First-principles data

formula	symmetry	system	method	result
NiIrAlSi	P21	no spin	r²SCAN	density 10.02 g/cm³; cohesive energy 5.74 eV/atom; states at Fermi level 0.10 per eV per atom
Tl2PbCdTe4	I-42m, #121	-	HSEsol	density 8.03 g/cm³; energy above competing phases 88 meV/atom